Computed values

r2SCAN+U run on monoclinic V2In4Fe8CaO24 in C2, no. 5 finished: net moment = 0.0 μB per atom
HSE run on orthorhombic Mn2Ba2O5 in Ama2, no. 40 finished: computed least direct gap = 3.13 eV, computed band gap with spin-orbit coupling = 3.13 eV
r²SCAN run on post-aragonite CaCO3 in Pmmn, (111) surface finished: ionization potential = 6.8 eV
r²SCAN run on tetragonal MoTi4 in I4/m, no. 87 finished: shear modulus = 41 GPa, Young's modulus = 111 GPa
r2SCAN+rVV10 run on monoclinic Ga2SiTe5 in P2_1, no. 4 finished: computed least direct gap = 0.71 eV
HSE run on cubic Mn3CuLiSe4 in P-43m, no. 215 finished: net moment = 0.0 μB per atom
GGA-PBEsol run on cubic Sn3TiSb5 in P-43n, no. 218 finished: density = 6.96 g/cm³, states at Fermi level = 0.47 per eV per atom
r2SCAN+rVV10 run on rhombohedral NiHfAs2 in R-3m, no. 166 finished: energy of formation = -0.7 eV per atom
HSE run on hexagonal VTiO2 in P6_3/mmc, no. 194 finished: net moment = 0.0 μB per atom
r²SCAN run on hexagonal CoMoMg in P6_3/mmc, no. 194 finished: largest atomic moment = 1.45 μB, magnetisation = 0.00 T, size of the spin polarisation at Fermi level = 0.00 %, lead of parallel spins over the best other order = -180 meV per magnetic atom
r²SCAN run on Mg6Bi3As in Ia-3 finished: energy of formation = -0.4 eV per atom
PBEsol+U+V (U and V by linear response) run on orthorhombic BaFe2O4 (barium monoferrite) in Cmc2_1, no. 36, element: Fe finished: largest moment of an atom by PBEsol+U+V = 3.58 μB
HSE run on monoclinic Fe4AgF14 in C2/c, no. 15 finished: mean altermagnetic splitting in HSE06 = 0.014 eV
r2SCAN+rVV10 run on monoclinic CuAgCsF6 in C2/c, no. 15 finished: largest atomic moment = 1.12 μB, magnetisation = 0.00 T
r2SCAN+rVV10 run on cubic BiCu2Pd in Fm-3m, no. 225 finished: density = 11.51 g/cm³, energy above competing phases = 229 meV/atom, cohesive energy = 3.74 eV/atom, states at Fermi level = 0.25 per eV per atom
G0W0 with spin-orbit coupling run on Sr2Ge3O8 in C2/m finished: computed band gap = 5.4 eV
PBEsol+DMFT at 600 K with a fixed double counting, paramagnetic run on cubic PtFeSc2 in Fm-3m, no. 225, double counting: fixed, bands: pbesol, kelvin: 600 finished: paramagnet's gap by DMFT = 0.0 eV, mass enhancement by DMFT = 1.50, electronic heat capacity coefficient γ by DMFT, per formula unit = 5.4 mJ/(mol K²), paramagnet's largest lasting local moment along one axis by DMFT = 0.47 μB, largest instantaneous local moment along one axis by DMFT = 1.75 μB
r²SCAN run on orthorhombic Al2MgGeN4 in Pmn2_1, no. 31 finished: energy of formation = -1.2 eV per atom
r²SCAN run on cubic Al2Os3ReTa2 in Pn-3m, no. 224 finished: volume = 15 Å³ per atom
r²SCAN run on rhombohedral Ca2K2NClF2 in R-3m, no. 166 finished: computed band gap = 2.0 eV
r²SCAN run on rhombohedral TiGeF8 in R-3, no. 148 finished: density = 3.56 g/cm³, energy above competing phases = 28 meV/atom, cohesive energy = 4.57 eV/atom
RPBE run on hexagonal Pd3CoGe2 in P-62m, no. 189, compare: mixture finished: band gap in RPBE = 0.00 eV
r²SCAN run on cubic ZrCo2Si in Fm-3m, no. 225 finished: largest atomic moment = 1.20 μB, magnetisation = 0.44 T, size of the spin polarisation at Fermi level = 100 %, lead of parallel spins over the best other order = 145 meV per magnetic atom
r²SCAN run on V2N in P-3m1 finished: bulk modulus = 255 GPa